Computed values

[r2SCAN+rVV10] H-free a-SiO_xC_y with 9 at.% C (cell composition Si₄₂C₁₀O₆₄), reaction Si-O + HCl → Si-Cl + H-O of one molecule with one Si-O bond, attack at the Si of one SiO4 unit, 1.63 Å bond taken as typical, leaving O shared by 2 Si with a bridging angle of 134° (remark: not checked against measurements; the glass is a bond-switching model): energy of the molecule beside the bond before it reacts (relative to the free gas and the empty glass) = 0.92 eV
[r2SCAN with HSE06 band edges] zincblende GeSi (F4̄3m), K dopant on a Si site, chemical potentials referenced to the elemental phases (remark: not converged with the cell's size; not checked against measurements): formation energy with Fermi level in mid gap = 3.93 eV, most stable charge with Fermi level in mid gap = 0.00 e
[r²SCAN] monoclinic HfO2 (P21/c), N on O's site, on the O site with 3 Hf neighbours at a mean 2.08 Å, net spin 1 μB at charge +6 and 0 μB at charge +5, in a metastable form at charge +5 (remark: it has rearranged away from the named sites; an unsure charge correction; one charge would lose its carrier to a band; the host itself traps this carrier about as well; this method missed its lab check): transition level above valence band (+6/+5) = -0.36 eV, transition level below conduction band (+6/+5) = 4.95 eV
[r²SCAN] CuAl2 (I4/mcm), free-standing 3 nm thick (101) film, 48 atomic layers, both faces Al-terminated and cut 0.34 Å above the next Cu layer, 300 K, current along [1-1-1] (remark: not checked against measurements): ballistic conductance per width = 21.6 G₀/nm, ballistic conductance per cross-sectional area = 0.558 ×10¹⁵ S/m², ratio to the bulk's ballistic conductance per area = 0.585, ratio to the bulk's conductivity (at the same constant relaxation time) = 0.386
[r2SCAN+rVV10//rev-vdW-DF2] RuF3 adsorbed on Al-terminated RuAl(100) precovered with 4.7 I per nm², 1.07 nm² cell (remark: the same calculation in rev-vdW-DF2 missed its lab check on clean surfaces; an adsorbed state may be short-lived): change in adsorption energy from the clean surface (positive if weaker) = -0.39 eV
[GGA-PBEsol] Mg/V co-doped rocksalt AlN with 4.17% Mg and 2.08% V on the cation sites, zero external stress, random alloy modelled by one Al₄₅Mg₂VN₄₈ SQS (remark: the same calculation in HSE06 missed its lab check): calculated band gap (counting any defect levels) = 0.6 eV
[r2SCAN+rVV10] a 4-atom Ti cluster on bare θ-TaN(0001), ending in Ta, unreacted with the surface (remark: this method missed its lab check; the program warned about an electronic state; the slab's magnetism may be an artefact): energy of the heaped or upright form less the flat-lying form = 2.77 eV
[transition-state theory on ωB97M-V//PBE0-D3(BJ)] gas-phase reaction Al(OMe)3 + H2O → Al(OH)(OMe)2 + MeOH (remark: not checked against measurements; the saddle lies below the separated products; the reactants first form a complex; the barrier from the reactants' complex may be much higher; at the collision or kT/h limit): log10 of the rate per molecule in s⁻¹ under 100 Pa of the co-reactant (400 °C) = 6.9
[a mean-field microkinetic model on optB88-vdW//rev-vdW-DF2 (worse than guessing on published processes)] Rh-on-Rh(111) thermal ALD with the Rh(C₂H₄)₂(acac) half-cycle followed by the N₂O half-cycle, doses: 10 Pa for 2 s then 100 Pa for 10 s, with 5 s purges, acac: acetylacetonate (remark: this model missed its lab check; the model has no sink for the precursor's carbon, so any that stays limits growth): lowest temperature of the ALD window (scanned from 50 to 400 °C) = 250 °C
[PBE0-D3(BJ)] gaseous Zr(NMe2)3(OH): Zr-N distance (centre to ligand) = 2.040 Å, Zr-O distance (centre to ligand) = 1.956 Å, intrinsic atomic orbital charge on the central Zr = 1.45 e, Bader charge on the central Zr = 2.46 e
[DD-RSH-CAM] monoclinic ScAl₇N₈ (Cm), Ge dopant on an Al site, ordered alloy, Wyckoff position 2a, coordinated by 4 N at an average distance of 1.91 Å (remark: a charge may not be stable; this method missed its lab check): transition level above valence band (-1/-3) = 5.87 eV, transition level below conduction band (-1/-3) = 0.14 eV
[HSE] alpha-quartz SiO2 (P3221), Au on Si's site, charge +1, spin 1, about C1 symmetry, nucleus: O with 1 Si at 1.65 Å and 1 Au at 1.87 Å, 1.87 Å from the atom with the most spin, the lower in isotropic coupling's size of 2 such: isotropic ¹⁷O hyperfine coupling a = -11.4 MHz, axial ¹⁷O hyperfine coupling b (A∥ = a + 2b) = -27.2 MHz, quadrupole coupling eQVzz/h of ¹⁷O = 7.81 MHz, field-gradient asymmetry η = 0.88, net spin on the atom (in its Voronoi cell) = 0.329 electrons, net s spin on the atom (in its PAW sphere) = 0.005 electrons